Calculated properties

| crystal | space group | functional | calculated least direct gap [eV] | density [g/cm³] | energy above competing phases [meV/atom] | measured |
|---|---|---|---|---|---|---|
| KPt2S3 | R-3m | HSEsol | 2.16 | 6.41 | -49 | KPt2S3 (phase not stated): density = 6.44 g/cm³ (288 K) |